DFT results

According to DFT (r2SCAN), Tl2OsO2F4 (C2/m) has an Os–O nearest-neighbor distance of 1.74 angstrom, an Os–F nearest-neighbor distance of 1.98 angstrom and a Tl–F nearest-neighbor distance of 2.93 angstrom.
According to DFT (r2SCAN), La8Au2Si (C2/m) has an avg. Bader vol. (La) of 29.0 Å^3, an avg. Bader vol. (Au) of 36.5 Å^3 and an avg. Bader vol. (Si) of 35.6 Å^3.
At the DFT (r2SCAN) level, U2NpPuS4 (No. 2) shows a Pu–S nearest-neighbor distance of 2.80 angstrom, a U–S nearest-neighbor distance of 2.80 angstrom and a Np–S nearest-neighbor distance of 2.81 angstrom.
According to DFT (r2SCAN), ZrNb4Mo (No. 12) has a plasma frequency ωp of 4.92 eV, a Fermi velocity vF (rms) of 3.76 ×10⁵ m/s, a bulk resistivity × electron mean free path of 8.54 ×10⁻¹⁶ Ω m², an ωp,min of 4.69 eV, a maximum Drude plasma frequency of 5.31 eV and a ρ × λ (best axis) of 7.42 ×10⁻¹⁶ Ω m².
At the DFT (r2SCAN) level, Hf2TiRu (No. 123) shows a wavelength of the dip in reflectivity of 440 nm and a reflectance at the dip of 42 %.
At the DFT (r2SCAN) level, Y5AuAl4 (No. 123) shows a volume-specific absorption cross-section σ_abs/V of a small sphere in H₂O (400–700 nm) of 14 μm²/μm³ and a volume-specific absorption cross-section σ_abs/V of a small sphere in H₂O (700–1350 nm) of 4.0 μm²/μm³.
At the r2SCAN+U+rVV10 level, CrSn2F6 (No. 15) shows a m(Cr) of 3.12 Bohr magnetons.
According to DFT (r2SCAN), Ti2TaAl3 (No. 65) has a DOS at EF with SOC of 0.59 per eV per atom and a cohesive energy with SOC of 4.99 eV per atom.
According to r2SCAN + SOC, C19H12N2O2S (No. 2) has an energy separation of the spin-split valence bands of 0.00 meV, a valence-band linear Rashba/Dresselhaus spin-splitting coefficient of 0.00 eV Å, a conduction-electron spin splitting of 0.00 meV and a spin-splitting parameter α of the conduction band of 0.00 eV Å.
At the DFT (r2SCAN) level, Nb3Cr8Al (No. 160) shows a maximum ρλ over the transport axes of 21.4 ×10⁻¹⁶ Ω m².
At the DFT (r2SCAN) level, YPS (Pnma) shows a volume-specific absorption cross-section σ_abs/V of a small sphere in H₂O (400–700 nm) of 4.7 μm²/μm³ and a volume-specific absorption cross-section σ_abs/V of a small sphere in H₂O (700–1350 nm) of 1.7 μm²/μm³.
At the DFT (r2SCAN) level, BaPt6Ga4 (No. 187) shows an interband contribution to ε2 at 3 eV of 13 and an interband contribution to ε2 at 5 eV of 6.9.
At the DFT (r2SCAN) level, IrSn3Ge (C2/m) shows an interband contribution to ε2 at 0.5 eV of 54, an interband contribution to ε2 at 0.75 eV of 40, an interband contribution to ε2 at 1 eV of 32, an interband contribution to ε2 at 1.25 eV of 34, an interband contribution to ε2 at 1.5 eV of 35 and an interband contribution to ε2 at 2 eV of 34.
At the hybrid DFT (HSE06) level, SrCaSi (No. 216) shows a calculated Eg (direct) of 0.91 eV and a calculated SOC-corrected band gap of 0.89 eV.
According to DFT (r2SCAN), ordered V5Ge1.5Si1.5 (No. 42) has an avg. Bader vol. (V) of 10.9 Å^3, an avg. Bader vol. (Ge) of 17.2 Å^3 and an avg. Bader vol. (Si) of 17.7 Å^3.
According to DFT (r2SCAN), Ca2Ag6Sn (No. 12) has an avg. Bader vol. (Ca) of 15.1 Å^3, an avg. Bader vol. (Ag) of 22.7 Å^3 and an avg. Bader vol. (Sn) of 28.9 Å^3.